Q: What does DD-RSH-CAM with spin-orbit coupling give for cubic K2Sn2S3 (I213, cubic)?
A: The computed band gap is 1.74 eV.

Task: estimate the DFT-r2SCAN result for hexagonal Ti4SiN3 (P63/mmc, hexagonal).
Answer: volume 10.9 Å³ per atom

Q: What does DFT-r2SCAN give for monoclinic Lu7Bi8AlO32 (C2, monoclinic)?
A: The density is 9.56 g/cm³, the energy above competing phases is 42 meV/atom and the cohesive energy is 5.09 eV/atom.

Q: What does DFT-r2SCAN give for orthorhombic CuAuS (Cmme, orthorhombic)?
A: The net magnetic moment is 0.00 μB per atom.

Task: estimate the DFT-r2SCAN result for MgCu7Al5 (Imm2).
Answer: net magnetic moment 0.00 μB per atom

Task: estimate the DFT-r2SCAN result for a Cl interstitial defect in hexagonal Hf2GaC (P63/mmc, hexagonal) (remark: with one Ga atom pushed out of its site, with the framework broken).
Answer: binding energy of one added Cl atom 0.84 eV

Task: estimate the HSE06+D3 result for K3BiTe3 (P213).
Answer: net magnetic moment 0.00 μB per atom

Q: What does DFT-r2SCAN give for monoclinic Y5Cu2 (C2/c, monoclinic)?
A: The density is 5.08 g/cm³, the energy above competing phases is 18 meV/atom, the cohesive energy is 4.19 eV/atom and the states at Fermi level is 0.86 per eV per atom.

Task: estimate the DFT-r2SCAN result for trigonal ScNi2In2 (P-3m1, trigonal).
Answer: shear modulus 54 GPa and Young's modulus 139 GPa

Q: What does r²SCAN+rVV10 give for ScZr3O (Pm-3m)?
A: The bulk modulus is 122 GPa.

Q: What does DFT-r2SCAN give for orthorhombic V12IrGe3 (Pmmm, orthorhombic) (remark: 51% if the elements aren't told apart)?
A: The share of the equilibrium shape on its main form of face is 18 %.

Q: What does DFT-r2SCAN give for TaNbMo (Fmm2)?
A: The bulk modulus is 210 GPa.
In experiments on TaNbMo (bcc, Im-3m), the bulk modulus is 174 GPa (polycrystal, as laser-clad deposit, some gas porosity).